Formula, Space group, Case, Functional, Remark, Result
BaFe(AsO4)2, "C2/m, No. 12", -, r2SCAN+U, -, formation energy -1.8 eV/atom
Ti2NiB3, "Cmcm, No. 63", "(190) surface, NSP calculation", r²SCAN, -, work function 4.4 eV
Mg2HfV2O6, "Pnma, No. 62", "double counting: following, bands: pbesol, kelvin: 600", PBEsol+DMFT at 600 K, -, "magnetic ions' share of the states at the poorer edge of the gap by DMFT, taken as 0 if there is no gap or a wide band sets it 50 %"
La5YGe4, "R3, No. 146", -, r²SCAN, the magnetic order is undecided, largest atomic moment 0.08 μB; magnetisation 0.05 T; size of the spin polarisation at Fermi level 11 %
Zr9CoPd9Pb8Bi, "P31m, No. 157", (10-12) surface, r²SCAN, -, surface energy 1.4 J/m2
Cs5ZrTiF13, "P3m1, No. 156", start: r²SCAN, G0W0 from r2SCAN, -, least direct gap by G0W0 from r2SCAN 7.42 eV; excess of the least direct gap over the band gap by G0W0 from r2SCAN 0.00 eV
TaB6, "P-3m1, No. 164", -, "PET-MAD, harmonic, on a structure that the potential relaxed and DFT didn't", -, "lowest optical phonon at Γ (negative if imaginary) by a learned potential -223 cm⁻¹; highest phonon at Γ without the LO shift by a learned potential 1041 cm⁻¹; lowest phonon among the waves that double the cell (negative if imaginary) by a learned potential -239 cm⁻¹; most imaginary phonon (negative, or 0 if there is none) by a learned potential -239 cm⁻¹; top of the phonon spectrum by a learned potential 1041 cm⁻¹"
HfMo4C5, R-3m, -, r²SCAN, -, bulk modulus 336 GPa